## (111) surface of germanium with every outermost atom terminated by a single hydrogen atom, etch step (*Ge)3Ge(OCH3) + H2O(g) → (*Ge)2Ge(OCH3)(OH) + *GeH (H2O breaking the Ge-Ge back bond), A_cell = 1.25 nm²
r²SCAN+rVV10 results
Ge-O distance at the transition state (a bond that the reaction forms): 1.92 Å
Ge-H distance at the transition state (a bond that the reaction forms): 1.72 Å
O-H distance at the transition state (a bond that the reaction breaks): 1.26 Å
Ge-Ge distance at the transition state (a bond that the reaction breaks): 3.33 Å
lower bound on the transition state's imaginary frequency: 841 cm-1